First-principles data

lone cobalt adatom on a pseudomorphic Ir monolayer film on Cu(111)
functional: r2SCAN+rVV10
remark: this method missed its lab check on metal adatoms; probably depends on the cell's size; the added element's arrangement is assumed
energy of adsorption from the free atom (negative for stable adsorption): -4.232 eV